Simulation summary

When an atomically thin sheet of ZrTiSn2S8 (isotropic in-plane strain of +2%) is calculated with PBE (remark: doubtful: the gap is so narrow that the bands may be inverted), the hole effective mass (harmonic mean over directions) is 0.344 m0.
When MgSnO2 (P21/m) (-1% uniaxial strain along [010]) is calculated with LAK, the hole effective mass (harmonic mean over directions) is 1.465 m0.